DFT results

transition-state theory on rev-vdW-DF2//r2SCAN+rVV10 gives tetrakis(dimethylamido)hafnium adsorbed on a full inhibitor layer of ethanethiol (bound by EtSH → C2H5S* + ½ H2; 6.1 per nm²), less one molecule per cell, on clean Cu(111) (supercell area 1.48 nm², p_gas = 10 Pa) (remark: not checked against measurements; with estimated vibrations) a log10(equilibrium coverage) of the molecularly adsorbed species at 250 °C, as a fraction of sites and with reactions neglected of -10.0. transition-state theory on HSE06-D3(BJ)//r2SCAN+rVV10 gives methanesulfonic acid adsorbed on non-crystalline Al2O3 with 7.2 surface OH groups per square nanometer (supercell area 1.11 nm², p_gas = 10 Pa) (remark: not checked against measurements; one patch of a glass that a learned potential made; the slab has a lower form) a log10(equilibrium coverage) of the molecularly adsorbed species at 250 °C, as a fraction of sites and with reactions neglected of -0.6. transition-state theory on rev-vdW-DF2//r2SCAN+rVV10 predicts that Mo(CO)6 adsorbed on a full inhibitor layer of 1,3-dimethylimidazol-2-ylidene (bound by IMe + H* → C5H9N2*; 0.7 per nm²) on non-crystalline SiO2 with 4.1 surface OH groups per square nanometer (supercell area 1.45 nm², p_gas = 10 Pa) (remark: not checked against measurements; one patch of a glass that a learned potential made; the slab has a lower form; with estimated vibrations) has a log10(equilibrium coverage) of the molecularly adsorbed species at 250 °C, as a fraction of sites and with reactions neglected of -8.3. transition-state theory on r2SCAN+rVV10 predicts that tetrakis(tert-butoxo)hafnium adsorbed on a full inhibitor layer of (dimethylamino)trimethylsilane (bound by SiMe3(NMe2) → SiC5H14N* + ½ H2; 2.0 per nm²) on clean W(110) (supercell area 1.48 nm², p_gas = 10 Pa) (remark: not checked against measurements; with estimated vibrations) has a log10(equilibrium coverage) of the molecularly adsorbed species at 250 °C, as a fraction of sites and with reactions neglected of -10.4.